Computed values

With r²SCAN+U, we obtain for Co3(AsO4)2 [P21/c] an electron mass (at 14° from a) of 0.39 m_e and an electron mass (across that direction) of 0.42 m_e. Calculations on ScZrAl2 [P4/mmm] with r²SCAN yield a log moment slope with log volume of 1.78 and a hydrostatic bulk modulus of 93.7 GPa. Calculations on Ag3CuF6 [P-1] with r²SCAN+U yield a mean Bader charge (Ag) of 0.93 e, a mean Bader charge (Cu) of 1.45 e and a mean Bader charge (F) of -0.71 e. With r²SCAN, we obtain for Sc2HfZrO [P4/mmm] a nearest neighbours (Sc–O) of 2.20 Å, a nearest neighbours (Zr–O) of 2.37 Å and a nearest neighbours (Hf–Zr) of 3.11 Å. Calculations on Rb2ZnSn [Cmcm] with r²SCAN yield a field gradient Vzz (Rb) of -1.85 ×10²¹ V/m², a field gradient's asymmetry (Rb) of 0.35, a quadrupole coupling size (Rb) of 5.97 MHz, a highest NQR line (Rb) of 3.04 MHz, a field gradient Vzz (Zn) of -13.0 ×10²¹ V/m² and a field gradient's asymmetry (Zn) of 0.31. Calculations on Bi2ZnSe4 [C2/m] with r²SCAN+rVV10 yield an electron density of states mass of 0.45 m_e, an effective density of conduction states at 300 K of 7.6e+18 per cm³, a distance to the next conduction band of 0.06 eV, a hole mass of 0.82 m_e, a hole density of states mass of 1.6 m_e and an effective density of valence states at 300 K of 5.3e+19 per cm³. With r²SCAN, we obtain for Ta5Nb4Mo [P4/mmm] a shear modulus of 50.2 GPa, a Young's modulus of 139 GPa, a Poisson ratio of 0.38, a density of 12.8 g/cm³, a hydrostatic bulk modulus of 197 GPa and a universal anisotropy index of 0.20. Calculations on Y3Sc2Rh3 [Cmcm] with r²SCAN yield a mean Bader basin volume (Y) of 17.9 Å³, a mean Bader basin volume (Sc) of 12.2 Å³ and a mean Bader basin volume (Rh) of 32.9 Å³. With r²SCAN+rVV10, we obtain for SrSnSe3 [P21/c] an energy above hull of 85 meV/atom, a cohesive energy of 3.84 eV/atom, a density of 5.22 g/cm³ and a formation energy with spin-orbit coupling of -1.133 eV/atom. With r²SCAN, we obtain for Sr4Zn2In [R-3m] a quadrupole coupling size (In) of 11.8 MHz and a highest NQR line (In) of 1.97 MHz. With r²SCAN, we obtain for Ba3Ti4Nb4O21 [C2/c] a mean Bader charge (Ba) of 1.67 e, a mean Bader charge (Ti) of 2.35 e, a mean Bader charge (Nb) of 2.88 e and a mean Bader charge (O) of -1.24 e. Calculations on GdBi2O4I [P4/mmm] with r²SCAN yield a bulk over shear modulus of 1.79, a longitudinal sound speed of 3.83 km/s, a transverse sound speed of 2.17 km/s, a mean sound speed of 2.41 km/s, a Debye temperature of 270 K and a minimum lattice thermal conductivity of 0.64 W/(m K). Calculations on BaSrMgTaO6 [F-43m] with r²SCAN yield a states at Fermi level with spin-orbit coupling of 0.42 per eV per atom. With r²SCAN shifted to the HSE06 gap, we obtain for Cs2SrCeO4 [P2/m] a refractive index at 589 nm (at 42° from c) of 1.88, a refractive index at 589 nm (along b) of 1.95 and a refractive index at 589 nm (at 24° from a) of 2.00. Calculations on AgSbSe3 [C2/m] with HSE yield a theoretical band gap of 0.00 eV. Calculations on V4OF11 [P1] with r²SCAN+U yield an effective density of valence states at 300 K of 4.2e+20 per cm³ and a distance to the next valence band of its spin of 0.13 eV.